r²SCAN+rVV10 predicts that a random solid solution of InxAl1−xSb (x = 0.489) [F-43m] has a mixing energy of 6.4 meV/atom, an interaction parameter of 0.051 eV per shared site, a density of 5.02 g/cm³ and a volume above Vegard's law of -0.3 %.